At the r2SCAN level, palladium platinum germanide (PdPtGe2) (Pmn2_1, no. 31) shows a mean distance from Pd to its 10 nearest neighbours of 2.746 Å. According to r2SCAN, Sc4PdPt3Zn2 intermetallic (Cm, no. 8) has a mean distance from Pd to its 10 nearest neighbours of 2.787 Å and a mean distance from Pt to its 10 nearest neighbours of 2.782 Å. At the r2SCAN level, Ni2PdInSn2 (Imma) shows a mean distance from Pd to its 10 nearest neighbours of 2.706 Å.